{"compound": "V7W5", "space_group": "Cmmm", "method": "PET-OMat-S (machine-learned potential)", "remark": "without LO-TO splitting", "top zone-centre optical mode [cm⁻¹]": 289}
{"compound": "Ba3PtO4", "space_group": "R-3c", "method": "PET-OMat-S (machine-learned potential)", "remark": "without LO-TO splitting", "top zone-centre optical mode [cm⁻¹]": 556}
{"compound": "Pb5CdSe3S3", "space_group": "P4/mmm", "method": "SOGGA", "remark": "without LO-TO splitting", "top zone-centre optical mode [cm⁻¹]": 196}
{"compound": "Ba2Ag3Se2S2", "space_group": "I4/mmm", "method": "PET-MAD-S 1.6 (machine-learned potential)", "remark": "without LO-TO splitting", "top zone-centre optical mode [cm⁻¹]": 382}